DFT results

SevenNet-0 (machine-learned potential) predicts that Ag₂V (P6/mmm) (remark: not the ground state) has a lowest optical phonon at the zone centre (negative if imaginary) of -66.81 cm⁻¹.
GGA-PBEsol predicts that NbPdS2 (P-6m2) has a lowest optical phonon at the zone centre (negative if imaginary) of 93.77 cm⁻¹.
HISS gives CaGeN (P4/nmm) a lowest optical phonon at the zone centre (negative if imaginary) of 136.4 cm⁻¹.
WC gives Cu3Ag (P-6m2) a lowest optical phonon at the zone centre (negative if imaginary) of 62.28 cm⁻¹.
HSE06 predicts that CuScS2 (I-42d) (on the lattice of CuInS2) has a lowest optical phonon at the zone centre (negative if imaginary) of 65.80 cm⁻¹.
rVV10 gives WMo₂Se₆ (Cm) (pressurized to 1 GPa) a lowest optical phonon at the zone centre (negative if imaginary) of 107.4 cm⁻¹.
GGA-PBEsol gives ZrHf₂Pb₃O₉ (P3m1) a lowest optical phonon at the zone centre (negative if imaginary) of 30.50 cm⁻¹, a mean electronic relative permittivity of 5.945, a long-wavelength refractive index (mean over directions) of 2.438 and a birefringence (extraordinary less ordinary index) of -0.050.
PET-MAD-S 1.6 (machine-learned potential) predicts that Mg3Zn2Sn (P4/mmm) has a lowest optical phonon at the zone centre (negative if imaginary) of 42.74 cm⁻¹.
GGA-PBEsol gives BiYK₂S₄ (P2/m) ([100] axis strained by +2.25%, remaining dimensions unchanged) a lowest optical phonon at the zone centre (negative if imaginary) of 58.88 cm⁻¹.
GGA-PBEsol gives FeRh2Sb (I4/mmm) a lowest optical phonon at the zone centre (negative if imaginary) of 116.4 cm⁻¹.
PET-MAD-S 1.6 (machine-learned potential) gives ordered Ga₀.₅In₀.₅F₂ (C2/c) a lowest optical phonon at the zone centre (negative if imaginary) of 13.32 cm⁻¹.
HSE06 gives B4PNSb2 (R3m) a lowest optical phonon at the zone centre (negative if imaginary) of -197.5 cm⁻¹.
vdW-DF2 predicts that ordered In₀.₂₅Ga₀.₇₅P₀.₅As₀.₅ (P3m1) (pressurized to 4 GPa) has a lowest optical phonon at the zone centre (negative if imaginary) of 40.47 cm⁻¹.
GGA-PBEsol gives ordered Zn₀.₅Cd₀.₅S₀.₅Se₀.₅ (Cm) a lowest optical phonon at the zone centre (negative if imaginary) of 40.26 cm⁻¹.
PET-OMAD-S (machine-learned potential) gives Ga₂AgZr (P4/mmm) (pressurized to 6 GPa) a lowest optical phonon at the zone centre (negative if imaginary) of 94.63 cm⁻¹.
r²SCAN gives LaInSeS (Pm) (on the lattice of LaAlSeS) a lowest optical phonon at the zone centre (negative if imaginary) of 59.56 cm⁻¹.
r²SCAN gives Cd5SSe3Te (R3m) (-2.4% uniaxial strain along [11-20]) a lowest optical phonon at the zone centre (negative if imaginary) of 20.78 cm⁻¹.
r²SCAN gives In₃AgAs₂S₂ (P-4m2) (pressurized to 4.5 GPa) a lowest optical phonon at the zone centre (negative if imaginary) of 18.99 cm⁻¹.
PET-OMat-S (machine-learned potential) predicts that Sc3RuAg2 (P4/mmm) (-1% uniaxial strain along [001]) has a lowest optical phonon at the zone centre (negative if imaginary) of 74.33 cm⁻¹.
PET-OMat-S+D3(BJ) (machine-learned potential) predicts that GaAl₃In₂As₄P₂ (Cm) has a lowest optical phonon at the zone centre (negative if imaginary) of 25.24 cm⁻¹.
r²SCAN predicts that In5Al2As5P2 (R3m) has a lowest optical phonon at the zone centre (negative if imaginary) of 29.17 cm⁻¹, a mean lattice thermal conductivity at 300 K of 16.79 W/(m K), a lattice thermal conductivity across the c axis at 300 K of 19.08 W/(m K) and a mean lattice thermal conductivity at 300 K with a single isotope of each element of 16.82 W/(m K).
r²SCAN predicts that Fe₃Co₂ (C2/m) ((001)-plane biaxial strain: -1.2%) has a lowest optical phonon at the zone centre (negative if imaginary) of 176.6 cm⁻¹.
GGA-PBEsol predicts that Te3SeO8 (C2) has a lowest optical phonon at the zone centre (negative if imaginary) of 60.11 cm⁻¹.
r²SCAN gives ordered Hg₀.₂₅Cd₀.₇₅S₀.₇₅Se₀.₂₅ (R3m) a lowest optical phonon at the zone centre (negative if imaginary) of 21.73 cm⁻¹.